## underdense amorphous InGaZnO$_{4}$ of density 5.53 g/cm³, O atom (bonded to 1 In and 2 Ga at 1.84 to 2.20 Å), non-defective cell, melt-quench realization 8
LAK on r2SCAN geometries results
remark: such values missed their lab check; a learned potential made the glass
C_Q (e²qQ/h) of ¹⁷O: 5.36 MHz